Calculated properties

## Sn-doped, O-deficient polar orthorhombic Pca2_1 Hf0.5Zr0.5O2 with Sn on 6.25% of cation sites and uncompensated vacancies on 3.12% of O sites, unstressed, one Hf15Zr15Sn2O62 SQS, uniform polarization inversion, SA-type oxygen displacement across the cation planes, Pbcm structure on the path
r2SCAN+rVV10 results
saddle-point volume per cation site: 32.84 Å3
calculated bandgap (at the transition state): 3.10 eV

## Mo (space group Im-3m), (12 5 5) surface, unreconstructed, vicinal to (211)
RPBE on rescaled PBEsol geometries results
remark: not checked against measurements
surface energy: 2.83 J m-2

## 3C-SiC (space group F-43m), interstitial Ti, charge +4
r²SCAN results
distance between Ti and its 4 nearest C neighbours: 1.93 angstrom
Ti–C bond-stretching force constant (4 nearest C neighbours): 17.8 eV/Å²
distance between Ti and its 6 nearest Si neighbours: 2.43 angstrom
Ti–Si bond-stretching force constant (6 nearest Si neighbours): 11.0 eV/Å²

## bare Ge(100), with buckled dimers (p(2×2)), etch step (*Ge)2(*GeBr)GeBr → (*Ge)2GeBr2 + *Ge (Br moving from its neighbour; once the site has reacted with 1 Br2), 1.28 nm² cell
HSE06-D3(BJ)//r2SCAN+rVV10 results
remark: r2SCAN+rVV10 missed its lab check on barriers; other bonds change too; the saddle covers only part of the step; the saddle may be that of another motion
activation barrier: 0.96 eV

## V_O + 2 H near the a-Al2O3/a-SiO2 interface, at a depth of 0.6 Å in amorphous Al2O3 from interface 1
HSE results
remark: one site in one model; includes a wider rearrangement of the stack; not checked against measurements
passivation energy gain relative to 2 free H atoms (positive = bound), for charge +1 both with and without the added atoms: 4.26 eV
E_b relative to 2 free H atoms (positive if bound), E_F at midgap of a-Al2O3: 5.68 eV

## D019 MoIr3, r2SCAN-relaxed structure
r2SCAN + SOC results
product of bulk resistivity and electron mean free path for current along a, with constant mean free path: 10.3 ×10⁻¹⁶ Ω m²
ρ₀λ product along c (constant mean free path approximation): 8.96 ×10⁻¹⁶ Ω m²
ρλ product (constant mean free path, from the direction-averaged conductivity): 9.81 ×10⁻¹⁶ Ω m²

## CdTiO3 (cadmium titanate) (space group Pna2_1)
GGA-PBEsol results
remark: the same calculation in r2SCAN+rVV10 missed its lab check; the cell is polar, so this may be a frozen ferroelectric's response
static relative permittivity (at 0 K): 111.0

## reaction AlCl3* + CuI* → AlCl3I* + Cu* on the Al-terminated θ-CuAl2(001) surface
harmonic transition-state theory on rev-vdW-DF2 results
remark: this method missed its lab check on barriers; the surface itself rearranges
log10 of the reverse reaction rate per site in s⁻¹ at unit coverages and 300 °C: 9.1

## stepped Ir(211) with one Ir atom at a depth of 2.2 Å replaced by Sb
rev-vdW-DF2 results
vertical position of Sb above the clean surface's outermost atoms: -2.22 angstrom
Sb displacement from the ideal lattice site: 0.03 angstrom
shortest Sb–Ir distance: 2.66 angstrom
Bader charge of the antimony atom: 1.03 e
Δr_max (host atoms): 0.09 angstrom

## reaction W(CH3NCH2)(N(CH3)2)* → W(N(CH3)2)* + CH3NCH2* on W(110)
optB88-vdW//rev-vdW-DF2 results
remark: this method puts whole depositions too far uphill
reaction energy relative to isolated adsorbed species, without coadsorbate interactions: 0.66 eV

## gaseous SH(OMe)⁻, doublet, anion of: hydrido(methoxo)sulfur
ωB97X-D3(BJ) results
Hirshfeld charge q(S): -0.47 e
Hirshfeld net atomic charge of the lone H substituent at the central S: 0.00 e
Hirshfeld charge on the methoxy ligand: -0.53 e
Hirshfeld spin density on S: 0.53
Hirshfeld ρ_s of the terminal H at the central S: 0.01
integrated spin density on the MeO moiety (Hirshfeld partitioning): 0.46

## bare Rh(111) slab, C atom (in C8H10O2Ru; bonded to 3 C and Ru; one of 2 alike) of the adsorbed product of the step Ru(dmbd)(CO)3 → Ru(dmbd)(CO)2* + CO* (dmbd = 2,3-dimethylbutadiene), surface coverage 1.01 nm⁻²
r2SCAN on r2SCAN+rVV10 geometries results
remark: the product may have lower forms
Bader effective charge of carbon in the ground state: -0.10 e
full span of initial-state C 1s XPS shifts within the set of like atoms (highest − lowest): 0.10 eV

## deformation-type (intrinsic) stacking fault on (111) in a random fcc Al0.667Zn0.333 alloy, neglecting segregation
RPBE on r2SCAN geometries results
remark: the same calculation in r2SCAN missed its lab check
stacking fault energy (SFE): 148 mJ/m²

## amorphous InGaZnO4 of low density (5.53 g/cm³), O atom (bonded to 1 In, 1 Ga and 2 Zn; 3.22 Å from the defect) at interstitial H (charge +1; as a hydroxyl; nearest metals Ga at 2.3 Å, In at 2.8 Å, In at 2.9 Å, In at 3.2 Å and In at 3.3 Å)
LAK on r2SCAN geometries results
remark: such values missed their lab check; a learned potential made the glass
oxygen-17 quadrupolar coupling C_Q: 1.68 MHz

## interstitial oxygen near the interface between amorphous HfO2 and the underlying amorphous In3GaZn2O8, 0.4 Å into the amorphous In3GaZn2O8 from interface 1, bonded to 1 Hf + 1 O + 2 Zn at charge 0, bonded to 2 In + 2 Zn at charge -2, Fermi level at the VBM of amorphous In3GaZn2O8, against O2 molecules
HSE results
remark: one site in one model; not checked against measurements
ΔH_f (q = 0): 1.01 eV

## the gas-phase reaction SiMe3Cl + HF → SiMe3F + HCl
transition-state theory on PBE0-D3(BJ) results
remark: not checked against measurements; the barrier from the reactants' complex may be much higher
log10 of the pseudo-first-order rate coefficient (s⁻¹) at 200 °C under 100 Pa of the co-reactant: -8.8
log10 of the pseudo-first-order rate coefficient (s⁻¹) at 300 °C under 100 Pa of the co-reactant: -6.7
log10 of the pseudo-first-order rate coefficient (s⁻¹) at 400 °C under 100 Pa of the co-reactant: -5.3

## gaseous MoF2(OH), name: difluoro(hydroxo)molybdenum
ωB97X-D3(BJ) results
distance between the central Mo atom and a coordinating F atom: 1.869 angstrom
interatomic distance d(Mo-O): 1.874 angstrom
bond angle ∠(F–Mo–F): 122 degrees
F–Mo–O angle: 119 degrees

## C diffusion within the Σ5 symmetric tilt grain boundary with (310) boundary plane and [001] tilt axis in fcc Ag
RPBE results
remark: the same calculation in r2SCAN missed its lab check
interstitial C E_m ∥ [001]: 0.40 eV
interstitial C E_m ∥ [1-30]: 0.65 eV

## polar orthorhombic (Pca21) ZrO2 with Ba on 3.12% of the cation sites and compensating vacancies on 1.56% of the O sites, clamped to the polar phase's (111) plane at -3% biaxial strain, in its own lowest orientation, one quasi-random Zr31BaO63 cell
r²SCAN results
remark: not checked against measurements
energy relative to the polar o-phase (Pca2_1) film: 0.0 meV per formula unit

## β-Si3N4(0001) carrying NH2 at 6.0 per nm² and NH at 6.0 per nm², with 4.0 NH2 per nm² converted to F, 1.50 nm² supercell
r2SCAN+rVV10 results
highest occupied energy level in the top half of the slab with respect to vacuum: -5.51 eV
E_LUMO − E_vac for the upper half of the slab: -0.61 eV

## Ru(0001) (clean surface), HfCl4 adsorbed on a full inhibitor layer of 3-hexyne (bound by hexyne → C6H9* + ½ H2; 3.2 per nm²), less one molecule per cell,, surface cell area 1.57 nm², p = 10 Pa
transition-state theory on optB88-vdW//r2SCAN+rVV10 results
remark: not checked against measurements; it binds more strongly between the inhibitors; rates may be too high at low temperature; with estimated vibrations
log10 of the fractional coverage of physisorbed or chemisorbed intact molecules in equilibrium with the gas at 250 °C, not counting reactions: -8.4

## gaseous Si2H6⁻, doublet, anion of: disilane
ωB97X-D3(BJ) results
remark: the ion is at best metastable
largest H-Si-Si angle (at the central atom): 144 degrees

## Si(111), with one H on each top Si atom, etch step (*Si)Si(OH)3 + H2O(g) + NH3(g) → *SiH + NH3(g) + Si(OH)4(g) (H2O breaking the last Si-Si back bond, with NH3 as the proton's relay; once the site has reacted with 2 H2O), 1.15 nm² cell
HSE06-D3(BJ)//r2SCAN+rVV10 results
remark: not checked against measurements
total adsorption energy of the two co-adsorbed reactants (negative for exothermic adsorption): -1.04 eV

## amorphous SiO2 with 4.1 OH/nm², Mo(CO)6 adsorbed on a full inhibitor layer of methanesulfonic acid (bound by MeSO3H + OH* → CH3SO3* + H2O; 3.4 per nm²), less one molecule per cell,, surface cell area 1.45 nm²
transition-state theory on HSE06-D3(BJ)//r2SCAN+rVV10 results
remark: not checked against measurements; one patch of a glass that a learned potential made; the slab has a lower form; with estimated vibrations
Arrhenius activation energy of molecular desorption at 250 °C: 0.85 eV
log10(k_des/s⁻¹) for molecular desorption at 150 °C: 6.3
log10(k_des/s⁻¹) for molecular desorption at 250 °C: 8.2
log10(k_des/s⁻¹) for molecular desorption at 350 °C: 9.5